Mn6ZnSnN2 (P4/mmm) by mTASK -> density of states within about 0.2 eV of the Fermi level 0.438 states/eV per atom, spin polarisation near the Fermi level -4.54 %, largest spin moment on one atom 4.169 μB